Computed values

Calculations on praseodymium osmium germanide (Pr3Os4Ge13) in Pm-3n with r2SCAN yield a DOS at EF with SOC of 0.49 per eV per atom.
Calculations on sodium indium uranium bromide (NaIn2UBr8) in P2/m with r2SCAN+rVV10 yield a DOS at EF with SOC of 0.56 per eV per atom.
With r2SCAN+rVV10, we obtain for yttrium tin selenide (Y5SnSe5) in C2/m a DOS at EF with SOC of 0.20 per eV per atom.
With r2SCAN+rVV10, we obtain for chromium telluride (CrTe5) in P2/m a DOS at EF with SOC of 0.26 per eV per atom.